We ran r2SCAN on cleavage along the (11-20) plane of zinc (Zn) in P63/mmc (remark: this method missed its lab check; may depend on the slab's thickness; leaves out plastic flow and lattice trapping) and found that its mode I critical stress intensity factor from the Griffith criterion, minimized over crack-front directions is 0.455 MPa m^0.5 and its Griffith fracture toughness K_Ic (max. over crack front orientations) is 0.559 MPa m^0.5.
When cleavage along the (111) plane of indium arsenide (InAs) in F-43m is calculated with r2SCAN (remark: this method missed its lab check; may depend on the slab's thickness; leaves out plastic flow and lattice trapping), the mode I critical stress intensity factor from the Griffith criterion, minimized over crack-front directions is 0.34 MPa m^0.5 and the Griffith fracture toughness K_Ic (max. over crack front orientations) is 0.344 MPa m^0.5.